DFT results

Within PBEsol, Ag3SI (R3) (remark: doubtful: it includes the strain energy of another functional's geometry) is found to have an energy relative to the R32 structure of -24.74 meV/atom.